Calculations on trigonal C4 Pb7 Si1 (space group P3m1) with DFT-PBEsol yield a N(E) within ~0.4 eV of E$_F$ of 0.316 states/eV per atom.
With MACE-MPA-0 (machine-learned potential), we obtain for trigonal Cu4 Ir3 Ta3 (space group P3m1) a V/N of 15 Å³/atom.
With TPSS, we obtain for monoclinic Al1 Ga1 In4 Sb6 (space group Cm) a V/N of 34 Å³/atom.
Calculations on orthorhombic Mo1 Nb2 O8 (space group Cmm2) (on the lattice of V2MoO8) with SCAN (remark: doubtful) yield a hole conductivity effective mass (directional harmonic mean) of 2.078 m_e.
Calculations on BaMnNiP2 (space group I-4m2) (+1.5% shear strain between [001] and [100]) with DFT-HSE06 yield a N(E) within ~0.2 eV of E$_F$ of 0.247 states/eV per atom.
With DFT-r2SCAN, we obtain for rhombohedral ordered SnS$_{0.4}$Se$_{0.2}$Te$_{0.4}$ (space group R$\bar{3}$m) (+1.6% biaxial strain in the (0001) plane, other dimensions held) a strain energy per atom of 4.917 meV/atom and an average of the two in-plane principal stresses (tension taken as positive) of 1.750 GPa.
Calculations on monoclinic C$_{24}$H$_{14}$N$_2$O$_2$Te$_2$ (space group P2$_1$/c) with DFT-PBEsol (remark: doubtful) yield a hole conductivity effective mass (directional harmonic mean) of 4.285 m_e.
Experimentally, PbO (P4/nmm) has a band gap of 1.9 eV (tetragonal, indirect). Calculations on tetragonal lead(II) oxide (space group P4/nmm) with DFT-PBEsol yield a theoretical band-gap energy of 1.6 eV.
Calculations on monoclinic S3 Se3 Sn2 Zr1 (space group Cm) with MACE-MPA-0+D3(BJ) (machine-learned potential) yield a lowest Γ-point phonon frequency excluding acoustic modes (imaginary reported as negative) of 33.18 cm-1.
Calculations on SbSe2 (space group Pa-3) with mBEEF (remark: doubtful: it includes the strain energy of another functional's geometry) yield an enthalpy of formation of 0.1 eV atom⁻¹.
With DFT-r2SCAN, we obtain for triclinic I4 Li2 Mg1 (space group P$\bar{1}$) (remark: doubtful) a hole conductivity effective mass (directional harmonic mean) of 1.155 m_e.
With DFT-HSE06, we obtain for tetragonal Ca1 In2 Pb1 (space group P4/mmm) a c$_{13}$ of 30.73 GPa, a c$_{33}$ of 63.63 GPa, a c$_{44}$ of 21.08 GPa, a VRH Poisson's ratio of 0.301, a longitudinal wave speed c$_L$ in a polycrystal of 3.011 km s⁻¹ and a transverse acoustic velocity v$_T$ in polycrystalline form of 1.606 km s⁻¹.
Calculations on tetragonal Al3 Cu3 Se8 Si1 (space group P$\bar{4}$) with DFT-PBEsol yield a hole conductivity effective mass (directional harmonic mean) of 0.532 m_e.
With DFT-HSE06, we obtain for hexagonal boron nitride (space group P$\bar{6}$m2) (remark: doubtful) a hole conductivity effective mass (directional harmonic mean) of 0.893 m_e.
Calculations on Sc2BC2 (space group I4/mmm) (+0.75% biaxial strain in the (001) plane) with DFT-PBEsol yield a lowest Γ-point phonon frequency excluding acoustic modes (imaginary reported as negative) of 208.8 cm-1.
Calculations on tetragonal Al5 Ir4 Pt1 (space group P4/m) with DFT-r2SCAN yield a N(E) within ~0.2 eV of E$_F$ of 0.385 states/eV per atom.
Calculations on TaNi7 (space group P-6m2) with DFT-PBEsol (remark: doubtful: the average over energy may be far from the value at the Fermi level itself, and can even change the other way) yield a N(E) within ~0.2 eV of E$_F$ of 1.390 states/eV per atom.
With DFT-r2SCAN, we obtain for Cu3NbSeTe3 (space group R3m) a hole conductivity effective mass (directional harmonic mean) of 0.414 m_e, a Hill shear modulus of 23.68 GPa, a VRH Young's modulus of 58.09 GPa, a c$_{11}$ of 70.58 GPa and a c$_{12}$ of 21.72 GPa.
With DFT-PBEsol, we obtain for tetragonal neptunium (space group P4/nmm) (+2% biaxial strain in the (001) plane) a N(E) within ~0.2 eV of E$_F$ of 2.438 states/eV per atom, an average Fermi velocity of 1.921 10⁵ m/s and an average of the two in-plane principal stresses (tension taken as positive) of 8.611 GPa.
With WC, we obtain for tetragonal ordered Mg$_{0.5}$Cd$_{0.5}$Ag (space group P4/mmm) (remark: doubtful) an average Fermi velocity of 12.33 10⁵ m/s.
With SevenNet-0 (machine-learned potential), we obtain for CrRu2ZnN (space group P4/mmm) a Hill shear modulus of 37.90 GPa, a VRH Young's modulus of 109.0 GPa, a c$_{11}$ of 411.7 GPa, a c$_{12}$ of 236.3 GPa, a c$_{13}$ of 244.3 GPa and a c$_{33}$ of 356.0 GPa.
Calculations on monoclinic Ag1 Cu3 Pd1 (space group C2/c) with DFT-PBEsol (remark: without LO-TO splitting) yield a highest phonon wavenumber at q = 0 (without LO–TO splitting) of 244 cm-1.
Calculations on cubic Al2 Ru1 Ti1 (space group F$\bar{4}$3m) (+0.75% biaxial strain in the (111) plane) with MACE-MPA-0 (machine-learned potential) yield a V/N of 15 Å³/atom.
Calculations on rhombohedral rubidium lead trichloride (space group R$\bar{3}$c) (on the lattice of RbPbBr3) with DFT (LDA) yield a CBM effective mass of 0.49 m_e.
With DFT-HSE06, we obtain for tetragonal Co1 Ni2 Si2 (space group I4/mmm) a maximum spin magnetic moment on a single atom of 1.882 Bohr magnetons.
Calculations on SrLa2TiO6 (space group R-3) with RS-DDH yield a theoretical minimum vertical band gap of 5.307 eV.
Calculations on monoclinic Re4 Ta2 W1 (space group C2/m) with MACE-MPA-0 (machine-learned potential) yield a Hill shear modulus of 125.0 GPa, a VRH Young's modulus of 334.5 GPa, a VRH Poisson's ratio of 0.337, a longitudinal wave speed c$_L$ in a polycrystal of 5.141 km s⁻¹, a transverse acoustic velocity v$_T$ in polycrystalline form of 2.547 km s⁻¹ and a Debye temperature from elastic constants of 338.6 K.
Calculations on orthorhombic Ga1 Lu1 O3 (space group Imma) with DFT-r2SCAN yield a Debye temperature from elastic constants of 378.7 K.
With HSE06+D3(BJ), we obtain for monoclinic C$_{12}$H$_{16}$ZnN$_2$S$_8$ (space group C2/m) a theoretical minimum vertical band gap of 2.146 eV.
Calculations on hexagonal H1 I2 La1 (space group P6$_3$/mmc) with HSE12s yield a theoretical band-gap energy of 4.0 eV.
With DFT-PBEsol, we obtain for FeCo2Ge (space group P4/mmm) (-0.8% biaxial strain in the (001) plane) an orbital moment m$_{orb}$ of the most strongly magnetic element of 0.067 Bohr magnetons, a strain energy per atom of 0.673 meV/atom and an average of the two in-plane principal stresses (tension taken as positive) of -0.761 GPa.
With DFT-r2SCAN, we obtain for rhombohedral Nb1 Ni1 Ru1 Si3 (space group R3m) a N(E) within ~0.2 eV of E$_F$ of 0.410 states/eV per atom.